We ran r2SCAN on the (111) face of Hf2Ni2Pd (P4/mbm) (without spin polarization) and found that its work function is 3.93 eV.